DFT results

| Compound | Symmetry | Method | Remark | Enthalpy of mixing ΔH_mix with respect to pure Fm3̄m calcium and Fm3̄m silver [meV/atom] |
|---|---|---|---|---|
| CaAg | P4/mmm, #123 | PET-OMAD-S (machine-learned potential) | doubtful: the cell and its end members may not have kept one structure | -290.3 |
| CaAg₃ | Pm3̄m, #221 | PW91 | doubtful: it includes the strain energy of another functional's geometry | -171.8 |